DFT results

the gas-phase dissociative ionization e⁻ + TiH(vinyl)3 → TiH(vinyl)2 + C2H3⁺ + 2 e⁻ by ωB97M-V//ωB97X-D3(BJ) (remark: not checked against measurements; unsure, as CCSD(T) disagrees) -> thermochemical threshold at 0 K 11.08 eV
dissociation of adsorbed CH2CCHC(CH2)OH into adsorbed CH2CCHC(CH2)O and H on Ni/Si-terminated NiSi(010) (b < a < c setting) by RPBE//rev-vdW-DF2 -> forward activation barrier from the adsorbed reactant 0.88 eV, transition-state energy relative to the gas-phase reactant -1.19 eV